First-principles data

Crystal; Case; Theory; Remark; C_Q (e²qQ/h) of ⁶⁷Zn [MHz]
a-InGaZnO4 (cooling rate 270 K/ps); "Zn atom (bonded to 4 O; 2.57 Å from the defect) at interstitial H (charge -1; as H on metal; nearest metals Zn at 1.7 Å, In at 1.9 Å, Zn at 2.6 Å, Ga at 2.8 Å and Ga at 3.0 Å)"; HSE06 on r2SCAN geometries; "such values missed their lab check; a learned potential made the glass; usually not the lowest form at this charge; the sign means little, as η is near 1"; 16.7